When Al2GaInP4/Si with a cation-terminated interface at +1.25% strain is calculated with our DFT code (r2SCAN) (remark: positive if it keeps its carrier in the second material), the valence band offset is 1.12 eV and the conduction band offset is 0.179 eV.
When the CdS-on-Ga3InAs3Sb stack (Ga3InAs3Sb strain −1.5%, anion-first sequence) is calculated with VASP (LAK) (remark: positive if it keeps its carrier in the second material), the valence band offset is 1.29 eV and the conduction band offset is 0.180 eV.
When ZnTe/GaInSb2 (cation first, ε = +0.25% in GaInSb2) is calculated with our DFT code (LDA) (remark: positive if it keeps its carrier in the second material), the valence band offset is 0.698 eV and the conduction band offset is 0.550 eV.
When cation-first AlP/SiGe3 at −0.76% strain with Sb–Zn pairs is calculated with HSE06 with PBE spin-orbit shift and PBE potential alignment (remark: positive if it keeps its carrier in the second material), the valence band offset is 1.09 eV and the conduction band offset is 0.148 eV.
When InP/InAs (cation first, ε = +0% in InAs) is calculated with our DFT code (r2SCAN) (remark: positive if it keeps its carrier in the second material), the valence band offset is 0.115 eV and the conduction band offset is 0.560 eV.
We ran our DFT code (PBE) on Al2AsSb on Ge5Sn3 at −1.2% strain, anion first (remark: positive if it keeps its carrier in the second material) and found that its valence band offset is 0.612 eV and its conduction band offset is 0.993 eV.
When GaInAsSb/InAs (cation first, ε = −0.5% in InAs) is calculated with VASP (PBE) (remark: positive if it keeps its carrier in the second material), the valence band offset is -0.298 eV and the conduction band offset is 0.170 eV.
When AlIn3PAs3 on AlIn3As4 at +0.25% strain, cation first is calculated with VASP (PBE) (remark: positive if it keeps its carrier in the second material), the valence band offset is 0.0568 eV and the conduction band offset is 0.109 eV.
We ran our DFT code (PBE) on Al2AsSb on Ge3Sn at −1.2% strain, anion first (remark: positive if it keeps its carrier in the second material) and found that its valence band offset is 0.559 eV and its conduction band offset is 0.903 eV.
When the CdS-on-Ga3InAs4 stack (Ga3InAs4 strain +0%, anion-first sequence) is calculated with HSE06 with PBE spin-orbit shift and PBE potential alignment (remark: positive if it keeps its carrier in the second material), the valence band offset is 1.03 eV and the conduction band offset is 0.254 eV.
When SiGe on SiGe at +2.2% strain, with Ga–Sb pairs is calculated with our DFT code (PBE) (remark: positive if it keeps its carrier in the second material), the valence band offset is 0.486 eV and the conduction band offset is -0.486 eV.
We ran VASP (LAK) on AlGaAs2/GaAs (cation first, ε = −0.7% in GaAs) (remark: positive if it keeps its carrier in the second material) and found that its valence band offset is 0.316 eV and its conduction band offset is 0.0374 eV.
We ran our DFT code (r2SCAN) on GaInPSb on InAs at −1% strain, cation first, with P–Ga pairs (remark: positive if it keeps its carrier in the second material) and found that its valence band offset is -0.313 eV and its conduction band offset is 0.295 eV.
We ran HSE06 with PBE spin-orbit shift and PBE potential alignment on ZnCd3S2Te2/GaSb (cation first, ε = +0% in GaSb) (remark: positive if it keeps its carrier in the second material) and found that its valence band offset is 1.22 eV and its conduction band offset is -0.581 eV.
We ran VASP (PBE) on Ga3InP3As on GaAs at −0.4% strain, cation first (remark: positive if it keeps its carrier in the second material) and found that its valence band offset is 0.276 eV and its conduction band offset is 0.162 eV.
We ran our DFT code (PBE) on Ga2In2AsSb3 on InAs at −0.5% strain, cation first (remark: positive if it keeps its carrier in the second material) and found that its valence band offset is -0.506 eV and its conduction band offset is 0.348 eV.
We ran our DFT code (r2SCAN) on In2PSb/GaSb (cation first, ε = +1.2% in GaSb) (remark: positive if it keeps its carrier in the second material) and found that its valence band offset is 0.261 eV and its conduction band offset is -0.391 eV.
We ran VASP (PBE) on SiGe on silicon strained by +1.5% in the presence of gallium–antimony pairs (remark: positive if it keeps its carrier in the second material) and found that its valence band offset is 0.263 eV and its conduction band offset is -0.267 eV.
When AlInP2/Ga3InAs4 (ε = −0.6%, cation-first stacking, Si–Si pairs) is calculated with HSE06 with PBE spin-orbit shift and PBE potential alignment (remark: positive if it keeps its carrier in the second material), the valence band offset is 1.07 eV and the conduction band offset is 0.185 eV.
When InAs/AlGa3Sb4 (cation first, ε = −1% in AlGa3Sb4) is calculated with HSE06 with PBE spin-orbit shift and PBE potential alignment (remark: positive if it keeps its carrier in the second material), the valence band offset is 0.497 eV and the conduction band offset is -1.01 eV.
When AlAs/In2PAs (cation first, ε = +0.5% in In2PAs) is calculated with our DFT code (r2SCAN) (remark: positive if it keeps its carrier in the second material), the valence band offset is 0.0675 eV and the conduction band offset is 0.666 eV.
We ran VASP (PBE) on InAs/AlGaSb2 (cation first, ε = −1% in AlGaSb2) (remark: positive if it keeps its carrier in the second material) and found that its valence band offset is 0.372 eV and its conduction band offset is -1.01 eV.
We ran VASP (LAK) on Al2In2AsSb3/Ga3InSb4 (cation first, ε = −2.5% in Ga3InSb4) (remark: positive if it keeps its carrier in the second material) and found that its valence band offset is 0.378 eV and its conduction band offset is 0.0592 eV.
We ran our DFT code (PBE) on MgCdTe2/InAs (cation first, ε = +0% in InAs) (remark: positive if it keeps its carrier in the second material) and found that its valence band offset is 0.552 eV and its conduction band offset is 1.01 eV.